{"formula": "S_W substitutional defect at the coincidence-site interface of tetragonal-phase WSi2(110) and Ti-terminated TiN(111)", "case": "one solute atom per 0.71 nm², with TiN strained 1.2% and 0.4% to fit a 4:9 surface-cell match at 0.2° rotation", "xc": "r2SCAN", "remark": "not checked against measurements; an idealized interface, with no sites tried inside the TiN; the solute relaxes over 1 Å off that site", "E_seg at the most stable segregation site, relative to a substitutional site in bulk WSi2 (negative if bound) [eV]": -3.48}
{"formula": "Cl substituting for Si at the coincidence interface of tetragonal WSi2(110) with Si-terminated 3C-SiC(111)", "case": "one solute atom per 0.71 nm², with SiC strained -1.7% and -2.5% to fit a 4:9 surface-cell match at 0.2° rotation", "xc": "PBEsol", "remark": "not checked against measurements; an idealized interface, with no sites tried inside the SiC", "E_seg at the most stable segregation site, relative to a substitutional site in bulk WSi2 (negative if bound) [eV]": -3.10}
{"formula": "P_Si at the (211) twin boundary in C11b WSi2", "case": "one solute per 0.85 nm² of boundary area", "xc": "r2SCAN", "remark": "not checked against measurements", "E_seg at the most stable segregation site, relative to a substitutional site in bulk WSi2 (negative if bound) [eV]": -0.56}
{"formula": "substitutional Sb on Si sites at the WSi2(110)/TaN(0001) interface (tetragonal WSi2, Ta-terminated WC-type TaN)", "case": "one solute atom per 0.71 nm², with TaN strained 3.1% and 2.3% to fit a 4:9 surface-cell match at 0.2° rotation", "xc": "r2SCAN", "remark": "not checked against measurements; an idealized interface, with no sites tried inside the TaN", "E_seg at the most stable segregation site, relative to a substitutional site in bulk WSi2 (negative if bound) [eV]": -0.60}